Si, Se–Ge defect pair (SeSi–GeSi), charge state +1, total spin 1/2, approximate point group C3v by DD-PBE0 on HSE06 geometries (remark: probably depends on the cell's size) → net spin on all the Ge atoms 0.13 electrons, net spin on all the Se atoms 0.03 electrons, net spin on all the Si atoms 0.84 electrons
zinc-blende SiGe (F-43m), Nb on Si's site, an ordered alloy, charge -1, spin 1, about Td symmetry by DD-PBE0 on HSE06 geometries → net spin on all the Ge atoms 0.30 electrons, net spin on all the Nb atoms 1.47 electrons, net spin on all the Si atoms 0.24 electrons
monoclinic ZrO2 (P2_1/c), Nb–Ge defect pair (NbZr–GeZr), q = 0, S = 1/2, approximately C1 symmetry by DFT-HSE06 (remark: this charge is never the stable one) → net spin on all the Ge atoms 0.48 electrons, net spin on all the Nb atoms 0.01 electrons, net spin on all the O atoms 0.45 electrons, net spin on all the Zr atoms 0.04 electrons
beta-Si3N4, Mg–Ge defect pair (MgSi–GeSi), q = -1, S = 1/2, approximate Cs symmetry by PBEsol on HSE06 geometries → net spin on all the Ge atoms 0.00 electrons, net spin on all the Mg atoms 0.00 electrons, net spin on all the N atoms 0.99 electrons, net spin on all the Si atoms 0.01 electrons
bixbyite In2O3, Mg–Ge defect pair (MgIn–GeIn), S = 1/2 center of charge +1 and roughly C1 symmetry, on one In site coordinated by 6 O at 2.18 Å on average and another by 6 O at 2.19 Å on average by DFT-HSE06 (remark: a lower, rearranged state exists) → net spin on all the Ge atoms 0.00 electrons, net spin on all the In atoms -0.02 electrons, net spin on all the Mg atoms -0.01 electrons, net spin on all the O atoms 1.03 electrons
cubic Y2O3 (Ia-3), vacancy–Ge defect pair (VO–GeY), 0 charge state, spin-1/2, at the Y site with 6 O neighbors at an average distance of 2.28 Å, near-C1 symmetry by DD-PBE0 on HSE06 geometries (remark: this charge is never the stable one) → net spin on all the Ge atoms 0.39 electrons, net spin on all the O atoms 0.29 electrons, net spin on all the Y atoms 0.32 electrons